Simulation summary

[r2SCAN] Sc8Ge3Se4S (No. 166): unscreened Drude plasma frequency ħω_p = 3.52 eV, lowest principal unscreened plasma frequency = 3.40 eV, lowest plasmon energy = 17.73 eV, solar absorptivity of the opaque material = 59 %, T_lum (film thickness 10 nm) = 37 %, width of the hyperbolic region = 0.00 eV
[r2SCAN] Sr3Au4Ge4 (Immm): unscreened Drude plasma frequency ħω_p = 3.95 eV, lowest principal unscreened plasma frequency = 3.37 eV, lowest plasmon energy = 12.43 eV, solar absorptivity of the opaque material = 46 %, T_lum (film thickness 10 nm) = 37 %, width of the hyperbolic region = 0.22 eV
[r2SCAN+rVV10] Ag3Te2Cl2 (No. 12): unscreened Drude plasma frequency ħω_p = 2.31 eV, lowest principal unscreened plasma frequency = 1.21 eV, lowest plasmon energy = 15.15 eV, solar absorptivity of the opaque material = 72 %, T_lum (film thickness 10 nm) = 73 %, width of the hyperbolic region = 0.76 eV
[r2SCAN] LaRhH2 (No. 123): unscreened Drude plasma frequency ħω_p = 5.59 eV, lowest principal unscreened plasma frequency = 4.05 eV, lowest plasmon energy = 12.18 eV, plasmonic quality factor −ε1/ε2 at 633 nm = 0.15, solar absorptivity of the opaque material = 45 %, T_lum (film thickness 10 nm) = 42 %
[r2SCAN] Hf6RhSe2 (P-62m): unscreened Drude plasma frequency ħω_p = 3.58 eV, lowest principal unscreened plasma frequency = 1.72 eV, lowest plasmon energy = 19.75 eV, plasmonic quality factor −ε1/ε2 at 633 nm = 0.16, solar absorptivity of the opaque material = 41 %, T_lum (film thickness 10 nm) = 20 %
[r2SCAN+rVV10] Y4Sb2PS (No. 10): unscreened Drude plasma frequency ħω_p = 3.62 eV, lowest principal unscreened plasma frequency = 3.49 eV, lowest plasmon energy = 0.92 eV, width of the transparency window above the plasmon = 0.00 eV, solar absorptivity of the opaque material = 63 %, T_lum (film thickness 10 nm) = 45 %
[r2SCAN] Sc2Cu2Ag (No. 127): unscreened Drude plasma frequency ħω_p = 3.66 eV, lowest principal unscreened plasma frequency = 3.28 eV, lowest plasmon energy = 11.59 eV, plasmonic quality factor −ε1/ε2 at 633 nm = 0.62, solar absorptivity of the opaque material = 38 %, T_lum (film thickness 10 nm) = 41 %
[r2SCAN] Sc6P3TeS2 (No. 12): unscreened Drude plasma frequency ħω_p = 3.77 eV, lowest principal unscreened plasma frequency = 2.95 eV, lowest plasmon energy = 18.04 eV, solar absorptivity of the opaque material = 59 %, T_lum (film thickness 10 nm) = 53 %, width of the hyperbolic region = 0.00 eV
[r2SCAN] Y2IrGa3 (Cm): unscreened Drude plasma frequency ħω_p = 3.86 eV, lowest principal unscreened plasma frequency = 3.26 eV, lowest plasmon energy = 14.67 eV, plasmonic quality factor −ε1/ε2 at 633 nm = 0.01, solar absorptivity of the opaque material = 44 %, T_lum (film thickness 10 nm) = 27 %
[r2SCAN+rVV10] Y3AsTe2 (No. 164): unscreened Drude plasma frequency ħω_p = 4.31 eV, lowest plasmon energy = 1.70 eV, width of the transparency window above the plasmon = 0.00 eV, solar absorptivity of the opaque material = 53 %, T_lum (film thickness 10 nm) = 71 %, width of the hyperbolic region = 0.00 eV
[r2SCAN] NbRuSi (No. 46): unscreened Drude plasma frequency ħω_p = 2.05 eV, lowest principal unscreened plasma frequency = 1.34 eV, lowest plasmon energy = 22.84 eV, solar absorptivity of the opaque material = 43 %, T_lum (film thickness 10 nm) = 15 %, width of the hyperbolic region = 0.00 eV
[r2SCAN] Mg6Ir5Zn (Cmmm): unscreened Drude plasma frequency ħω_p = 5.08 eV, lowest principal unscreened plasma frequency = 4.39 eV, lowest plasmon energy = 16.06 eV, plasmonic quality factor −ε1/ε2 at 633 nm = 0.61, solar absorptivity of the opaque material = 31 %, T_lum (film thickness 10 nm) = 27 %